First-principles data

HSEsol gives monoclinic Cd2Mg2STe3 [Cm] (at 1 GPa) an average volume per atom of 30.0 Å³/atom.
PET-OMat-S (machine-learned potential) predicts that MgCdHgSeTe2 [P1] has an ω_max(Γ) of the simulation cell of 252.5 1/cm and a Cd2HgSeTe2–Mg2HgSeTe2 mixing energy (Cm endmembers as reference) of -6.345 meV per atom.
G0W0+BSE predicts that orthorhombic Mg2GeZnO4 [Pmm2] (on the lattice of Mg2SnZnO4) has a ground-state direct-exciton binding energy of 0.515 eV, an optical gap (lowest bright exciton) of 2.898 eV and a refractive index at λ = 589 nm from the Bethe–Salpeter equation of 2.465.
r2SCAN gives In2B2AsP3 [Pm] a formation enthalpy of -0.04 eV/atom.